Calculated properties

Crystal  Space group  Case  Functional  Remark  Result
model SiOCH: methylated a-SiO2, 2.8 Si-CH3 nm⁻², 1.4 OH nm⁻²  -  reaction O-H* + TaCl5 → O-TaCl4* + HCl, supercell area 1.45 nm², p_gas = 10 Pa  transition-state theory on optB88-vdW//r2SCAN+rVV10  r2SCAN+rVV10 missed its lab check on sticking probabilities; one patch of a glass that a learned potential made; the slab may have a lower form  Arrhenius activation energy of the reaction from the adsorbed state (250 °C) 0.45 eV; log10 of the rate constant of the reaction from the adsorbed state in s⁻¹ (250 °C) 8.4; log10 of the reverse rate constant in s⁻¹ (250 °C) 9.5; log10 of the reaction probability per collision (250 °C) -0.6
a-InGaZnO4 (low density, 5.53 g/cc)  -  In atom (neighbours O at 2.09, 2.10, 2.10, 2.12 and 2.15 Å; nearest metal Zn at 3.19 Å; 2.67 Å from the defect) at interstitial H (charge +1; as a hydroxyl; nearest metals Ga at 2.5 Å, In at 2.7 Å, In at 2.7 Å, In at 2.8 Å and Zn at 3.1 Å)  HSE06 on r2SCAN geometries  such values missed their lab check, which had only other elements; a learned potential made the glass  quadrupole coupling C_Q of ¹¹⁵In 289 MHz; field-gradient asymmetry η 0.23
CH2CO/Ru(10-11) adsorption system  -  -  rev-vdW-DF2  -  zero-point energy change on adsorption 0.08 eV; net Bader charge on the adsorbate -0.77 e; work function change on adsorption (one adsorbate per 0.93 nm²) -0.20 eV; highest harmonic wavenumber of the adsorbate 3113 cm-1
(001) facet of monoclinic-phase HfO2, fluorinated to 7.6 bridging F per nm²  -  Hf atom (bonded to 4 Cl, and to O and F of the surface) of intact adsorbed HfCl4, 0.95 nm⁻² coverage  r2SCAN ΔSCF on r2SCAN+rVV10 geometries  its lab check passed, but had no case like this; one of several forms of this termination; the surface is metastable, as it has a lower form; less sure for a transition metal in a compound  core-level Hf 4f7/2 binding-energy shift (relative to the substrate's own line) 0.48 eV; initial-state part of the Hf 4f7/2 shift (relative to the substrate's own line) 0.25 eV; final-state (screening) part of the Hf 4f7/2 shift (relative to the substrate's own line) 0.23 eV
the reaction Al(acac)(CH3)2* → Al(CH3)2* + acac* on Mo(321)  -  acac: acetylacetonate  optB88-vdW//rev-vdW-DF2  the same calculation in rev-vdW-DF2 missed its lab check; the barrier may be far too high, as the path may not begin at the reactant's lowest pose  activation barrier from the adsorbed reactant 0.90 eV; energy of the transition state relative to the gas-phase reactant -2.56 eV
Si  Fd-3m  pure-edge Lomer dislocation with b = a/2⟨110⟩, Burgers vector 1/2⟨110⟩, line along ⟨110⟩, glide plane (001), core structure: 5/7 ring, dipole array with cores 19 Å apart  HSE06 on r2SCAN geometries  not checked against measurements; the crystal between the cell's cores is strongly sheared  line energy (core and elastic parts) 1.163 eV/Å
clean Si(001)-2×1 with one C atom at the nearest top-layer site of the same type, not bonded to the site  -  reaction BH3(g) → BH2* + H* (dissociative adsorption) at the two atoms of one dimer (bare Si and bare Si), surface supercell of 2.36 nm²  r2SCAN+rVV10  -  zero-point correction to the activation barrier (from the adsorbed state) -0.04 eV; zero-point correction to the transition-state energy (relative to the separated reactants) 0.06 eV; zero-point correction to the adsorption energy before reaction 0.10 eV; zero-point correction to the reaction energy (from the separated reactants to the product) 0.07 eV
β-Si3N4  -  As replacing N (AsN), N site surrounded by 3 Si atoms averaging 1.74 Å away, m_tot(q = 0) = 0 μB, m_tot(q = -1) = 1 μB  HISS  one charge is never the lowest (negative U); such values missed their lab check  relaxation energy (charge 0, from the geometry of charge -1) 2.01 eV; Huang Rhys factor (charge 0, from the geometry of charge -1) 40; effective phonon energy (charge 0, along the 0/-1 configuration coordinate) 47 meV; effective phonon energy (charge -1, along the 0/-1 configuration coordinate) 48 meV; emission width at 0 K (hole capture at charge -1) 0.78 eV